First-principles data

| formula | space group | system | method | result |
|---|---|---|---|---|
| GeSi | R-3m | - | Boltzmann equation in r2SCAN | fractional contribution of intermode tunnelling to κ_ph at T = 300 K from the phonon Boltzmann equation in r2SCAN 0.15 %; lattice thermal conductivity anisotropy ratio κ_max/κ_min at 300 K (BTE, r2SCAN) 1.29; lowest directional κ_L at 300 K (r2SCAN, phonon BTE) 55.41 W m-1 K-1; average relative linewidth ⟨Γ/ω⟩ at 300 K from the r2SCAN phonon Boltzmann equation 0.30 %; average lattice thermal conductivity at 300 K (r2SCAN) 66.0 W m-1 K-1 |
| ZrNb2 | P-3m1 | spin-orbit: if heavy | r2SCAN | logarithmically averaged phonon energy ħω_log 10.3 meV; defect-free London length λ_L calculated with r2SCAN, including the spin-orbit correction if any 63 nm; ξ_clean (r²SCAN, incl. spin-orbit coupling correction, if any) 10 nm; relative spread of the superconducting gap over the Fermi surface (r2SCAN, with any SOC correction) 20 %; λ × mean-squared phonon energy from r2SCAN (SOC correction included, if any) 301 meV² |